ordered GaSe0.5S0.5 (space group R3m) was studied in r²SCAN+rVV10, where its heat of formation equals -0.73 eV per atom.
PbCdS2 (space group Amm2) was studied in r²SCAN+rVV10+SOC, where its heat of formation equals -0.54 eV per atom.
Within rev-vdW-DF2, Mg3ZrTi2Pd6 (space group Immm) (remark: doubtful: it includes the strain energy of another functional's geometry) is found to have a heat of formation of -0.64 eV per atom.
AgAlSiSe4 (space group I-4) was studied in optB86b-vdW, where its heat of formation equals -0.50 eV per atom.
Within LDA, Sn5SSe3Te (space group R3m) is found to have a heat of formation of -0.37 eV per atom.
Within GGA-PBEsol, Cd2Si2P3Sb (space group C2) is found to have a heat of formation of -0.10 eV per atom.
Al2AsPSe8 (space group C2) was studied in LDA, where its heat of formation equals -0.30 eV per atom.
Within r²SCAN, AlVO4 (space group F-43m) is found to have a heat of formation of -2.86 eV per atom.
Within GGA-PBEsol, ordered In0.2Ga0.8Bi (space group I-4m2) is found to have a heat of formation of 0.06 eV per atom.
In2Al2N3As (space group Pmm2) was studied in TM, where its heat of formation equals -0.39 eV per atom.
Sc2Au2CuAg (space group I4/mmm) was studied in N12, where its heat of formation equals -0.47 eV per atom.
Hf2TiVN (space group P4/mmm) was studied in GGA-PBEsol, where its heat of formation equals -0.70 eV per atom.
CoBiS (space group Pmn2_1) was studied in HSE, where its heat of formation equals -0.17 eV per atom.
Within LDA, LiBaSrO6I (space group R3) (remark: doubtful: it includes the strain energy of another functional's geometry) is found to have a heat of formation of -2.30 eV per atom.
PdB4 (space group R-3m) was studied in HSE, where its heat of formation equals 0.07 eV per atom.
AuAg4Sn (space group C2/m) was studied in GGA-PBEsol, where its heat of formation equals -0.05 eV per atom.
ordered ZnSe0.5Te0.5 (space group P3m1) was studied in LDA, where its heat of formation equals -0.49 eV per atom.
Within r²SCAN, BaIrZnIn (space group R3m) is found to have a heat of formation of -0.36 eV per atom.
HfV3O8 (space group Immm) was studied in GGA-PBEsol, where its heat of formation equals -2.64 eV per atom.
Within r²SCAN, MoAl (space group Pmma) is found to have a heat of formation of -0.14 eV per atom.
Be2ZnCdSe4 (space group Pc) was studied in LDA (remark: doubtful: it includes the strain energy of another functional's geometry), where its heat of formation equals -0.67 eV per atom.
Within LDA, KAlTe2 (space group I4/mcm) is found to have a heat of formation of -0.79 eV per atom.
Within LDA, Cd3Zn2SeTe4 (space group I-4m2) is found to have a heat of formation of -0.27 eV per atom.
TiRu3C2N2 (space group I4/mmm) was studied in HSE (remark: doubtful: it includes the strain energy of another functional's geometry), where its heat of formation equals 0.28 eV per atom.